Simulation summary

PET-OMAD-S (machine-learned potential) run on CsK3Cl4 in Cmmm, +3% biaxial strain in the (010) plane finished: volume = 35 Å³/atom
PET-OMAD-S (machine-learned potential) run on Cs2CuInCl6 in Fm-3m, No. 225 finished: volume = 26 Å³/atom